Simulation summary

Task: estimate the PBEsol+D3 result for monoclinic Cd₂SeSO₈ in Pm.
Answer: computed E_g 2.10 eV

Q: What does PBE0@PBE give for cubic ordered Sn₀.₅Si₀.₅O₂ in F4̄3m?
A: The computed E_g is 5.46 eV.